First-principles data

Cs23Ti12O35 [P1] by r2SCAN+U => bulk modulus K 31 GPa